DFT results

We ran r²SCAN on HSE06 geometries on vanadium (V, which isn't a vacancy) on B's site in BN (space group F-43m) (charge +1, spin 1/2, about D2d symmetry, nucleus: B with 4 N at 1.55 to 1.57 Å, 4.44 Å from the atom with the most spin, mean of 8 alike) and found that its nuclear quadrupole coupling constant of ¹¹B is -0.18 MHz and its Voronoi atomic spin population ρ is 0.000 electrons.